Compound, Space group, System, Functional, Remark, Result
HfZr2VN4, Pmmm, at the lattice parameters of HfZr2TiN4, DFT (LDA), -, mean density of states in a window of roughly ±0.2 eV centred on EF 0.493 states/eV per atom; largest on-site spin moment 0.000 Bohr magnetons
ordered TiGe0.5Si0.5, Amm2, -, DFT-PBEsol, -, volume 16.9 Å³ per atom
In, I4/mmm, "+3% biaxial strain in the (100) plane, other dimensions held", DFT (r2SCAN), -, average distance from each atom to its closest neighbor 3.214 Å; shortest bond length from In to its first coordination sphere 3.214 Å; distance from In to its farthest first-shell neighbor 3.489 Å
PtMn, Pm-3m, -, hybrid DFT (HSE06), not the ground state; without LO-TO splitting, highest-frequency Γ mode without LO–TO splitting 207 cm^-1